PET-OMat-S (machine-learned potential) gives a Cu dopant on a Hg site (Cu_Hg) (next to 1 Cl and 1 P) in Hg2PCl2 (C2/m) (1 out of 12) a substitution energy of 0.5 eV.